{"compound": "Mg1 Rh3 Sn2", "space_group": "Cmmm, No. 65", "method": "r2SCAN", "absorption of a small sphere in water (400 to 700 nm) [μm²/μm³]": 18, "absorption of a small sphere in water (700 to 1350 nm) [μm²/μm³]": 6.6}